formula & method & remark & result \\
\hline
surface reaction Al(C2H5)I2_ads → AlI2_ads + C2H5_ads on Al3Ti(110), Al termination & rev-vdW-DF2 & - & Al-C distance in the transition state (breaking bond) 2.14 Å; magnitude of the transition state's imaginary frequency (rigid slab) 34 cm-1; net Bader charge on the adsorbate in the transition state -1.13 e; zero-point correction to the forward barrier -0.03 eV \\
the reaction Al(MeCp)* → Al* + (MeCp)* on Al/Sc-terminated Al3Sc(111) & rev-vdW-DF2 & DFT didn't follow the whole path & Al-C distance in the transition state (breaking bond) 2.29 Å; magnitude of the transition state's imaginary frequency (rigid slab) 69 cm-1; zero-point correction to the forward barrier -0.04 eV \\
the reaction Al(CH3CH(CH2)CH3)2(EtCp)* → Al(CH3CH(CH2)CH3)(EtCp)* + CH3CH(CH2)CH3* on Al/Co-terminated CoAl(110) & rev-vdW-DF2 & the program warned about an electronic state & Al-C distance in the transition state (breaking bond) 2.44 Å; magnitude of the transition state's imaginary frequency (rigid slab) 141 cm-1; net Bader charge on the adsorbate in the transition state -0.78 e; zero-point correction to the forward barrier 0.01 eV \\
Al(CH3CH(CH2)CH3)Cl* → AlCl* + CH3CH(CH2)CH3* on the Al/Ni-terminated NiAl(110) surface & rev-vdW-DF2 & - & Al-C distance in the transition state (breaking bond) 3.08 Å; magnitude of the transition state's imaginary frequency (rigid slab) 43 cm-1; net Bader charge on the adsorbate in the transition state 0.03 e; zero-point correction to the forward barrier -0.05 eV \\